DFT results

According to LAK on r2SCAN geometries, an In atom (bonded to 5 O; to 6 O without the defect; 2.45 Å from the defect) at an O vacancy (charge +2; the missing O was bonded to 4 In; nearest metals In at 2.2 Å, In at 2.4 Å, In at 2.5 Å, In at 2.8 Å and Zn at 3.3 Å) in amorphous In-Ga-Zn oxide (In:Ga:Zn = 3:1:1) (remark: such values missed their lab check, which had only other elements; a learned potential made the glass; includes a lasting rearrangement of the glass) has a ¹¹⁵In nuclear quadrupole coupling constant (C_Q) of -224 MHz. At the ωB97M-V/SMD//B3LYP-D4 level, Ge–Si bond oxidation by aqueous H2O2/HCl in the GeH(OH)2-SiH3 cluster model of SiGe (1 mol dm⁻³ preassociated etchant, 3 further water molecules treated explicitly, oxidation in more than one elementary step) (remark: this method missed its lab check) shows an electronic energy of the reactant complex relative to the isolated reactants of -51.6 kJ/mol, an electronic energy of TS1 (Si–O bond formation and 2 H transfers) relative to the separated reactants of -2.6 kJ/mol, an electronic energy of the first intermediate relative to the separated reactants (with the bond whole) of -9.5 kJ/mol, an electronic energy of the second intermediate relative to the separated reactants (with the bond broken and nothing in its place) of -30.4 kJ/mol, a third transition-state electronic energy for 3 hydrogen transfers, referenced to infinitely separated reactants of -3.0 kJ/mol and an electronic energy of the third intermediate relative to the separated reactants (with the bond broken and nothing in its place) of -66.7 kJ/mol. At the PBEsol ΔSCF on r2SCAN+rVV10 geometries level, a surface F atom (bonded to Hf; 0.5 Å below the adsorbate-free surface's top heavy atom) beside intact adsorbed trisilylamine on fluorinated monoclinic HfO2(-111), with 18.3 F per nm² (coverage 0.76 per nm²) (remark: its lab check passed, but had no case like this; the surface is metastable, as it has a lower form; a bond of the surface opens) shows a F 1s binding energy (referenced to the vacuum level of the adsorbate-free surface, calibrated to one measured line) of 691.03 eV. At the PBEsol on r2SCAN+rVV10 geometries level, a free-standing (100) film of 4 cation layers cut from polar orthorhombic (Pca21) Hf0.5Zr0.5O2 (polar axis c, Hf and Zr in alternate planes, with 2 H2O taken up on each face per 26 Å² cell) (remark: not checked against measurements) shows an energy with respect to the bulk monoclinic (P21/c) phase and isolated H2O at 0 K of -17.9 meV per cation. According to r2SCAN, a Si vacancy near the SiO2 interface with fully relaxed (001)-oriented Si0.5Ge0.5 (0.8 Å into the Si0.5Ge0.5 from interface 2, at a site bonded to 1 Ge + 2 O + 1 Si, Fermi level at the VBM of Si0.5Ge0.5, against Si) (remark: one site in one model; not checked against measurements) has a formation energy of the 0 charge state of 2.63 eV. According to HSE06 on r2SCAN geometries, a Ga atom (neighbours O at 1.90, 1.98, 2.04 and 2.04 Å; H at 1.57 Å; nearest metal Ga at 3.12 Å; 1.57 Å from the defect) at an O vacancy holding two H (charge 0; as two H on metals; the missing O was bonded to 1 In and 2 Ga; nearest metals Ga at 2.0 Å, Ga at 2.2 Å, In at 2.3 Å, Ga at 2.8 Å and Ga at 3.5 Å) in amorphous ternary oxide containing indium and gallium in a mole ratio of 1 to 2 (remark: such values missed their lab check; a learned potential made the glass) has a C_Q(⁷¹Ga) of -21.5 MHz and a quadrupolar asymmetry of 0.39. According to RPBE//rev-vdW-DF2, CH3NH2* → CH3NH* + H*, Al/Cu-terminated η2-CuAl(001), axes b < c < a (remark: not checked against measurements) has a reaction energy with each species adsorbed separately of -0.13 eV. At the r2SCAN+rVV10 level, polar orthorhombic (Pca21) Hf0.75Zr0.25O2 with Ca on 3.12% of the cation sites and compensating vacancies on 1.56% of the O sites (stress-free, one quasi-random Hf23Zr8CaO63 cell) shows an ECN(Ca) of 5.9, a mean bond length of calcium atoms of 2.295 Å, an ECN(Hf) of 6.7, a mean bond length of hafnium atoms of 2.131 Å, an ECN(Zr) of 6.6 and a mean bond length of zirconium atoms of 2.135 Å. At the HSE06 level, a platinum interstitial in 4H-SiC (4H crystal, uncharged defect) (remark: from a small supercell, whose images affect the defect strongly) shows a nearest-neighbor Pt–C distance of 1.98 Å, a Pt–C stretching force constant for the nearest C atom of 22.4 eV/Å², a d(Pt–C) for the 2nd closest C atom of 1.99 Å, a Pt–C stretching force constant for the 2nd nearest C atom of 20.6 eV/Å², a nearest-neighbor Pt–Si distance of 2.11 Å and a Pt–Si stretching force constant for the nearest Si atom of 24.2 eV/Å². According to HSE06, a boron–beryllium defect pair (B_{Ga}–Be_{i}) in wurtzite GaN (ground-state structure at each charge state q) (remark: not checked against measurements) has a defect level E(+2/0) − Ev, hydrostatic strain with ΔV/V₀ = -1.5% of 2.934 eV, a defect level E(+2/0) − Ev, hydrostatic strain with ΔV/V₀ = +1.5% of 2.837 eV, a Fermi level above EV at which the stable charge state changes between +2 and 0, with -2% biaxial strain in the (001) plane of 2.985 eV, a Fermi level above EV at which the stable charge state changes between +2 and 0, with +2% biaxial strain in the (001) plane of 2.619 eV, a (+2/0) charge transition level above the VBM at -1% strain under uniaxial stress along [100], most favorable defect orientation of 2.801 eV and a (+2/0) charge transition level above the VBM at +1% strain under uniaxial stress along [100], most favorable defect orientation of 2.795 eV. According to TASK on r2SCAN geometries, crystalline GaAlAs2 (P-4m2) with 3.4×10²⁰ cm⁻³ of Si impurities at 3.12% Al-site occupancy (neutral dopants arranged periodically in an ordered alloy, fixed undoped r2SCAN cell, without spin-orbit interaction) (remark: not checked against measurements) has a Fermi energy measured from the bottom of the conduction band for rigid filling of the undoped host bands with as many electrons of 0.369 eV and a rigid-band DOS at EF of the host at the same n-type carrier concentration of 2.9e+21 per eV per cm³. According to LAK on r2SCAN geometries, an O atom (bonded to 3 In and 1 Ga; to 3 In without the defect; 3.54 Å from the defect) at interstitial H (charge -1; as H on metal; nearest metals In at 1.8 Å, In at 3.1 Å, In at 3.4 Å, In at 3.5 Å and In at 3.5 Å) in In-Ga-Zn oxide (amorphous, 4:1:1 metal atomic ratio) (remark: such values missed their lab check; a learned potential made the glass; usually not the lowest form at this charge) has a ¹⁷O quadrupolar coupling constant C_Q of 2.39 MHz. According to DD-r2SCAN, a hydrogen interstitial in tungstenite (WS2) (No. 194) (total magnetization (μB): 1 for q = 0, 0 for q = -1) has a (-1/0) acceptor level above the valence band of 1.16 eV and a (-1/0) acceptor level below the conduction band of 0.35 eV. At the r2SCAN-D4/SMD//B3LYP-D4 level, the aqueous cleavage of the Sn-O bond of Sn(CH3)2(OH)-OSn(OH)2CH3 (a cluster model of a tin-oxo resist) by H3PO4 (3 further explicit waters, etchant at 1 mol/L, a path on which the metal first binds the new group) (remark: this method missed its lab check; includes the metal's uptake of water; the metal may hold too few waters; forms with a further bridge, which can be much lower, were left out) shows a ΔG(separated reactants → reactant complex) at 25 °C of -46.2 kJ/mol, a Gibbs energy of the first transition state relative to the separated reactants (Sn-O forms and Sn-O breaks, 25 °C) of -25.4 kJ/mol, an intermediate free energy referenced to the free reactants (bond not yet broken, entering group other than water bonded to the metal, 25 °C) of -52.2 kJ/mol and a Gibbs free energy change from the separated reactants to the product complex at 25 °C of -50.1 kJ/mol. At the PBEsol ΔSCF on r2SCAN geometries level, a fluorine–yttrium defect pair (F_{O}–Y_{Al}) in corundum (Al2O3) (charge -1, atom: Al with 1 F at 1.72 Å and 5 O at 1.85 to 1.97 Å, 1.7 Å from the defect) (remark: such values missed their lab check, which had only other elements) shows a ΔBE(Al 2p) vs. defect-free bulk of -0.40 eV. According to ωB97M-V//ωB97X-D3(BJ), gaseous Co(MeCp)(C4H6) (name: (butadiene)(methylcyclopentadienyl)cobalt) has a cation relaxation energy (E_relaxed − E_neutral geometry) of -0.40 eV.